Compound  Case  Functional  Remark  Result
prereaction complex for the ligand exchange Ni(CH2CHCH2)2(g) + Al(CH3)3(g) → Ni(CH2CHCH2)(CH3)(g) + Al(CH2CHCH2)(CH3)2(g)  singlet spin state  ωB97X-D3(BJ)  -  Ni-C bond length (bond that breaks during the reaction) 1.99 angstrom; Ni–C Mayer BO (bond cleaved in the reaction) 1.80; Al-C bond length (bond that breaks during the reaction) 1.98 angstrom; Al–C Mayer BO (bond cleaved in the reaction) 1.03; Ni-C internuclear distance for the bond formed in going from reactants to products 2.93 angstrom; Mayer bond order (MBO) of the Ni–C bond created during the reaction 0.04
cubic diamond (C)  Si interstitial, neutral defect with 2 unpaired electrons  hybrid DFT (HSE06)  from a small supercell, whose images affect the defect strongly  Si self-force constant along the softest principal axis 42.3 eV/Å²; intermediate principal on-site spring constant k_mid of silicon 50.7 eV/Å²; maximum principal value of the onsite force-constant tensor Φ_ii of the silicon atom 58.0 eV/Å²
α-cristobalite SiO2(101) with 4.9 single silanols per nm²  band of the Si-O stretch of OH bonded to Si (mixed with the bend of OH bonded to Si; motion of the slab's own bonds; 4 modes per cell) at the reacting site before the step O-H* + Hf(MeCp)2Me(OMe) → O-Hf(MeCp)2(OMe)* + CH4, 1.6 nm² cell  r2SCAN+rVV10  -  average bond length for the stretching mode 1.630 angstrom; Cartesian IFC between the bonded atoms in the bond direction 26.4 eV/Å²; contrib. of named motion to band 50 %
an isolated pair of neutral Li and Pt atoms  lowest electronic state found, the interaction energy over the bare nuclei's repulsion  scalar-relativistic r2SCAN  not checked against measurements  Coulomb screening factor for atoms 0.125 Å apart 0.358; Coulomb screening factor for atoms 0.15 Å apart 0.305; Coulomb screening factor for atoms 0.2 Å apart 0.225; Coulomb screening factor for atoms 0.25 Å apart 0.172; Coulomb screening factor for atoms 0.3 Å apart 0.135; Coulomb screening factor for atoms 0.35 Å apart 0.108
InGaZnO4 in the amorphous phase  Zn atom (bonded to 4 O; 3.57 Å from the defect) at an O vacancy holding one H (charge -1; as H on metal; the missing O was bonded to 1 In, 1 Ga and 1 Zn; nearest metals In at 1.5 Å, Ga at 1.6 Å, Ga at 2.6 Å, Ga at 3.5 Å and Ga at 3.6 Å)  LAK on r2SCAN geometries  such values missed their lab check; a learned potential made the glass; the structure isn't a minimum in HSE06; metals trap two of the electrons, and in HSE06 such forms are almost never as stable as charge +1  ⁶⁷Zn C_Q 22.5 MHz
I_Se in free-standing monolayer 2H-MoSe2  -  dielectric-dependent range-separated hybrid r2SCAN  such values missed their lab check  E(+1/0) - E_VBM 1.42 eV; E_CBM - E(+1/0) 1.02 eV; defect level ε(+1/0) with respect to the vacuum level -4.57 eV; E(0/−1) - E_VBM 2.11 eV; E_CBM - E(0/−1) 0.32 eV; defect level ε(0/-1) with respect to the vacuum level -3.87 eV
bixbyite In2O3  substitutional Fe impurity at the In site, charge +1, spin 2, on the In site with 6 O at a mean 2.19 Å, about C2 symmetry, nucleus: Fe with 6 O at 1.87 to 2.15 Å, part of the defect and with the most spin  hybrid DFT (HSE06)  transition-metal guests' couplings missed their lab check; the orbital term is left out, and may be large  isotropic ⁵⁷Fe hyperfine coupling constant A_iso -14.8 MHz; ⁵⁷Fe dipolar hyperfine parameter A_dip (A∥ = A_iso + 2A_dip) 2.50 MHz
cyclo[CH(SiI2)CHCHCHCH](ads) → cyclo[CH(SiI)CHCHCHCH](ads) + I(ads) over Si-terminated CoSi2 (111)  -  optB88-vdW//rev-vdW-DF2  not checked against measurements  surface reaction energy ΔE, each adsorbate in its own cell -0.36 eV
reaction 10/3 NbSi2(s) + NbCp(CO)4(g) → 2 SiO2(s) + 13/3 NbC(s) + 14/3 SiC(s) + 5/2 H2(g)  -  rev-vdW-DF2  this method missed its lab check, putting depositions too far uphill  ΔE_el for the reaction -14.26 eV; Gibbs reaction energy at 200 °C, all gases at 1 bar each -14.57 eV; Gibbs reaction energy at 300 °C, all gases at 1 bar each -14.50 eV; Gibbs reaction energy at 400 °C, all gases at 1 bar each -14.44 eV
fluorinated α-Al2O3(0001), θ(F) = 15.3 nm⁻²  ligand transfer F* + Si(CH3)4 → CH3* + SiF(CH3)3, which hands CH3 to a top Al atom (originally bonded to 3 O and 3 F), 1.37 nm² surface cell  HSE06-D3(BJ)//r2SCAN+rVV10  not checked against measurements  pre-reaction adsorption energy, negative for a bound state -0.37 eV; energy of the separated products relative to the separated reactants, in the most stable surface configuration found 1.24 eV
β-Si3N4(0001) with 6.0 Cl and 6.0 NH per nm²  recoil ejection of H from the surface, single recoil event of 5.4 eV, H knocked outward at 0° to the surface normal, starting 1.01 Å below the highest atom, 1 H-N bond to the substrate, 1.50 nm² supercell at 0 K  r2SCAN molecular dynamics  -  height gained by the hydrogen atom after 1.81 fs 0.53 angstrom; height gained by the hydrogen atom after 4.44 fs 1.04 angstrom; height gained by the hydrogen atom after 10.61 fs 1.55 angstrom; height gained by the hydrogen atom after 20.3 fs 2.03 angstrom; height gained by the hydrogen atom after 28.58 fs 2.52 angstrom; height gained by the hydrogen atom after 36.31 fs 3.05 angstrom
a free-standing (111) film of 5 cation layers cut from polar orthorhombic (Pca21) Hf0.5Zr0.5O2  polar axis c, Hf and Zr in alternate planes, at -1.5% biaxial strain, with 1 × (OH⁻ added on the positive face and H⁺ added on the negative face) per 44 Å² cell  r2SCAN+rVV10  not checked against measurements  cation layer 1–2 spacing change vs. bulk (layer 1 at the positive polar face) 0.3 %; cation layer 2–3 spacing change vs. bulk (layer 1 at the positive polar face) -0.2 %; cation layer 3–4 spacing change vs. bulk (layer 1 at the positive polar face) 0.1 %; cation layer 4–5 spacing change vs. bulk (layer 1 at the positive polar face) -0.3 %